Simulation summary

Task: estimate the r2SCAN-D4/SMD//B3LYP-D4 result for the wet-etch step in which aqueous OH⁻ breaks the Si-H bond of the silicon model cluster Si(SiH3)3-H (6 added explicit waters, c(etchant) = 1 mol/L, along the associative path) (remark: this method missed its lab check; the change with temperature is unreliable).
Answer: base-10 logarithm of the per-bond Eyring rate in s⁻¹ at 80 °C and an etchant concentration of 1 mol L⁻¹ 0.7

Q: What does r2SCAN-D4/SMD//B3LYP-D4 give for H3PO4-mediated Si–N bond cleavage in the SiF3-NHSiH3 cluster model of SiN_x in water (+1 explicit H2O, [etchant] = 1 M, associative route) (remark: this method missed its lab check; the change with temperature is unreliable; ωB97M-V's Si-N barriers are far below those from measured etch rates)?
A: The base-10 logarithm of the per-bond Eyring rate in s⁻¹ at 80 °C and an etchant concentration of 1 mol L⁻¹ is 5.9 and the base-10 logarithm of the per-bond Eyring rate in s⁻¹ at 160 °C and an etchant concentration of 1 mol L⁻¹ is 6.9.

Q: What does PBE0-D3(BJ)/SMD//B3LYP-D4 give for the aqueous cleavage of the Si-N bond of Si(NH2)2(OH)-NHSiH3 (a cluster model of silicon nitride) by water (helped by HF) (3 further explicit waters, etchant at 1 mol/L, associative path) (remark: this method missed its lab check; the change with temperature is unreliable; probably overstates the barrier, as another protonated group would leave first; ωB97M-V's Si-N barriers are far below those from measured etch rates)?
A: The base-10 logarithm of the per-bond Eyring rate in s⁻¹ at 80 °C and an etchant concentration of 1 mol L⁻¹ is 3.5.

Q: What does ωB97M-V/C-PCM//B3LYP-D4 give for the aqueous cleavage of the Ge-Si bond of Ge(SiH3)(OH)F-SiH3 (a cluster model of SiGe) by F⁻ (3 further explicit waters, etchant at 1 mol/L, associative path) (remark: this method missed its lab check; the change with temperature is unreliable; B3LYP-D4 and ωB97M-V disagree, so the saddle may be misplaced; ωB97M-V's barriers for Ge and SiGe are far above those from measured etch rates)?
A: The base-10 logarithm of the per-bond Eyring rate in s⁻¹ at 80 °C and an etchant concentration of 1 mol L⁻¹ is -6.5.

Task: estimate the ωB97M-V/C-PCM//B3LYP-D4 result for the aqueous cleavage of the Si-O bond of Si(OSiH3)F2-OSiH3 (a cluster model of SiO2) by acid hydrolysis with H3O⁺ (1 further explicit water, etchant at 1 mol/L, associative path) (remark: this method missed its lab check; the change with temperature is unreliable; with so few waters the barrier may be far off).
Answer: base-10 logarithm of the per-bond Eyring rate in s⁻¹ at 80 °C and an etchant concentration of 1 mol L⁻¹ -5.3 and base-10 logarithm of the per-bond Eyring rate in s⁻¹ at 160 °C and an etchant concentration of 1 mol L⁻¹ -3.5

Task: estimate the LC-ωPBE-D3(BJ)/SMD//B3LYP-D4 result for the aqueous cleavage of the Ge-S bond of GeH2(OH)-SGeH3 (a cluster model of GeS2) by water (3 further explicit waters, in pure water, associative path) (remark: this method missed its lab check; the change with temperature is unreliable; rough, as its top isn't a saddle).
Answer: log10(k_Eyring/s⁻¹) per bond at 80 °C in pure water -2.5 and log10(k_Eyring/s⁻¹) per bond at 160 °C in pure water -1.3

Task: estimate the ωB97M-V/C-PCM//B3LYP-D4 result for the cleavage of the Cd–Te bond by HBr in water for the Cd(OH)(H2O)2-TeH cluster model of CdTe (extra explicit H2O: 3, etchant: 1 mol/L, preassociated, pathway: metal binds incoming ligand first) (remark: this method missed its lab check; the change with temperature is unreliable; the metal has fewer neighbors than in many solids, so may react far more easily than its film; the metal may hold too few waters; ωB97M-V's barriers on metals are below measured ones).
Answer: log10 of the per-bond transition state theory rate in s⁻¹ at 80 °C with 1 M preformed etchant complex 5.5

Task: estimate the LC-ωPBE-D3(BJ)/SMD//B3LYP-D4 result for H3PO4-mediated Si–N bond cleavage in the Si(OH)3-NH2 cluster model of SiN_x in water (6 added explicit waters, c(etchant) = 1 mol/L, along the associative path) (remark: this method missed its lab check; the change with temperature is unreliable; ωB97M-V's Si-N barriers are far below those from measured etch rates).
Answer: base-10 logarithm of the per-bond Eyring rate in s⁻¹ at 80 °C and an etchant concentration of 1 mol L⁻¹ 7.9 and base-10 logarithm of the per-bond Eyring rate in s⁻¹ at 160 °C and an etchant concentration of 1 mol L⁻¹ 8.7

Q: What does ωB97M-V/C-PCM//B3LYP-D4 give for the aqueous cleavage of the Ti-N bond of Ti(NH2)3-NHTi(NH2)3 (a cluster model of a nitrogen-rich nitride of Ti) by HO2⁻ (keeping its O-O bond) (3 further explicit waters, etchant at 1 mol/L, a path on which the metal first binds the new group) (remark: this method missed its lab check; the change with temperature is unreliable; the metal has fewer neighbors than in many solids, so may react far more easily than its film; the metal may hold too few waters; ωB97M-V's barriers on metals are below measured ones; forms with a further bridge, which can be much lower, were left out)?
A: The base-10 logarithm of the per-bond Eyring rate in s⁻¹ at 80 °C and an etchant concentration of 1 mol L⁻¹ is 7.7.

Q: What does ωB97M-V/C-PCM//B3LYP-D4 give for aqueous F⁻ attack on cluster-modeled low-k organosilicate (Si(CH3)(OH)2-OSiH3) with Si-O bond rupture (no added explicit waters, c(etchant) = 1 mol dm⁻³, via an associative pathway) (remark: this method missed its lab check; the change with temperature is unreliable; with so few waters the barrier may be far off)?
A: The base-10 logarithm of the per-bond Eyring rate in s⁻¹ at 80 °C and an etchant concentration of 1 mol L⁻¹ is 7.3.

Q: What does LC-ωPBE-D3(BJ)/SMD//B3LYP-D4 give for the Si–O scission in SiF3–OAl(OH)3⁻ by HF in aqueous solution (cluster model for Al-bearing silicate) (3 added explicit waters, c(etchant) = 1 mol/L, along the associative path) (remark: this method missed its lab check; the change with temperature is unreliable; the metal has fewer neighbors than in many solids, so may react far more easily than its film; the metal may hold too few waters; forms with a further bridge, which can be much lower, were left out)?
A: The base-10 logarithm of the per-bond Eyring rate in s⁻¹ at 80 °C and an etchant concentration of 1 mol L⁻¹ is 7.5.

Q: What does ωB97M-V/C-PCM//B3LYP-D4 give for the aqueous cleavage of the Si-H bond of SiH2(NH2)-H (a cluster model of hydrogen-rich nitride or polysilazane) by HF (3 added explicit waters, c(etchant) = 1 mol/L, along the associative path) (remark: this method missed its lab check; the change with temperature is unreliable; probably overstates the barrier, as another protonated group would leave first)?
A: The base-10 logarithm of the per-bond Eyring rate in s⁻¹ at 80 °C and an etchant concentration of 1 mol L⁻¹ is -3.7.